Simulation summary

r2SCAN run on HgI₂, neutral mercury vacancy in a sheet, supercell size: 24 atoms finished: thickness d from the bottommost to the topmost atom = 6.601 Å, largest displacement magnitude among host-lattice atoms = 2.334 Å
r2SCAN run on BeSe, As substituting for Se in a sheet, 5.56% As finished: thickness d from the bottommost to the topmost atom = 3.200 Å, average nearest-neighbor distance at the 4-coordinate dopant site = 2.254 Å, relative change in area per atom = -0.613 %